First-principles data

According to r2SCAN+D3(BJ), a (100)-oriented Sc4CS3 surface [I4/mmm] (5.0 Å thick layer) has an electron work function of 2.9 eV.

According to DFT-r2SCAN, the (0001) surface of HfPd3 [R-3m] (4.6 Å film) has an electron work function of 4.8 eV.

At the optPBE-vdW level, a (110)-oriented Sc5Bi4Se surface [I4/mmm] (11.7 Å thick layer) shows an electron work function of 4.1 eV.

According to HSEsol, a (10-10) thin film of TaPd3 (~14 Å thick ({10-10} of the parent hexagonal lattice), outermost Pd replaced by Au) has an electron work function of 4.9 eV.

At the DFT-r2SCAN level, a (100) film of Ir3Ni (about 8 Å thick, with Be for the outermost Ir) shows an electron work function of 3.8 eV.

At the DFT-r2SCAN level, a (110) film of TaNi2Al (about 13 Å thick, with Co for the outermost Ni) shows an electron work function of 4.5 eV.

According to r2SCAN+SOC, a (110)-oriented Y2SiS surface [I41/amd] (9.9 Å thick layer) has an electron work function of 3.7 eV.

According to r2SCAN+rVV10, a (100)-oriented MoRh2Co surface [I4/mmm] (7.5 Å thick layer) has an electron work function of 4.8 eV.

At the MS0 level, the (010) surface of PtNiCu2Al6 [Cm] (6.2 Å film) shows an electron work function of 4.7 eV.

According to DFT-PBEsol, a (100)-oriented Ba7GaBi2O2 surface [I4/mmm] (7.9 Å thick layer) has an electron work function of 2.5 eV.

According to DFT-r2SCAN, a (100)-oriented LaPtGa3 surface [I4mm] (8.7 Å thick layer) has an electron work function of 4.0 eV.

At the optB88-vdW level, a (110)-oriented Ti3Fe2Ga surface [P4/mmm] (4.1 Å thick layer) shows an electron work function of 3.9 eV.

According to DFT-r2SCAN, a (110)-oriented SrY4Rh5 surface [P4/mmm] (4.8 Å thick layer) has an electron work function of 3.1 eV.

According to DFT-PBEsol, a (110) thin film of AuZn2Ga (around 7 angstroms thick, outermost gold swapped out for hafnium) has an electron work function of 3.8 eV.

According to DFT-r2SCAN, a (10-10)-oriented Y3PtAl3Ge2 surface [P-62m] (12.0 Å thick layer) has an electron work function of 3.0 eV.

At the DFT-r2SCAN level, a (100)-oriented Hf2Nb3C2N3 surface [C2/m] (13.8 Å thick layer) shows an electron work function of 4.6 eV.

At the DFT-HSE06 level, a (010) thin film of MgSc3Zn (film thickness ca. 10 Å, Miller indices {001} in the underlying tetragonal lattice, Li substitution at the outermost Sc positions) (remark: doubtful) shows an electron work function of 3.2 eV.

According to PBEsol+SOC, a (100)-oriented RhCo8 surface [I4/mmm] (3.7 Å thick layer) has an electron work function of 4.5 eV.

At the TM level, a (100)-oriented Cr2Rh3Pt4 surface [C2/m] (8.1 Å thick layer) (remark: not the ground state; doubtful) shows an electron work function of 4.5 eV.

At the DFT-r2SCAN level, a (100)-oriented Y2ZnSn surface [P21/m] (11.2 Å thick layer) shows an electron work function of 3.8 eV.

At the HISS+SOC level, a (100)-oriented TiW2NbO8 surface [Cmmm] (10.1 Å thick layer) shows an electron work function of 3.8 eV.

According to DFT-r2SCAN, a (001) thin film of ScIrAl2 (slab thickness of about 14 Å, surface indexed in the ordered cell) has an electron work function of 4.1 eV.

According to BEEF-vdW, a (110)-oriented Ir2Co2NiAl5 surface [P2/m] (10.6 Å thick layer) has an electron work function of 4.6 eV.

According to DFT-PBEsol, a (110)-oriented FeN4 surface [P-1] (3.6 Å thick layer) has an electron work function of 5.1 eV.

According to DFT-HSE06, a (101) thin film of RhAu4 (film thickness ~10 Å, {531}-oriented with respect to the parent cubic axes, Pt in place of the outermost Au) has an electron work function of 5.5 eV.

According to DFT-PBEsol, a (10-11)-oriented Ti2PdCu2Zn2 surface [R-3m] (3.6 Å thick layer) has an electron work function of 3.7 eV.

At the DFT-PBEsol level, a (110)-oriented Y4Au5In surface [P4/mmm] (7.5 Å thick layer) shows an electron work function of 3.5 eV.

According to DFT-PBEsol, a (100) thin film of Ta8Pd (around 10 angstroms thick, outermost tantalum swapped out for niobium) has an electron work function of 3.8 eV.

According to DFT-r2SCAN, a (001) thin film of CoPt (around 7 angstroms thick, outermost platinum swapped out for nickel) has an electron work function of 4.8 eV.

At the r2SCAN+SOC level, a (10-10)-oriented MgZn2-type YRu2 surface (4.5 Å thick layer) shows an electron work function of 3.1 eV.

At the WC+SOC level, a (100) thin film of Ti3GaAl2 (film thickness ca. 8 Å, Miller indices {112} in the underlying tetragonal lattice, Ge substitution at the outermost Al positions) shows an electron work function of 3.9 eV.

At the HISS level, a (10-10)-oriented NiAs-type CoS surface (5.7 Å thick layer) shows an electron work function of 5.9 eV. In experiments on CoS (P63/mmc), the work function is 4.21 eV (powder, UPS).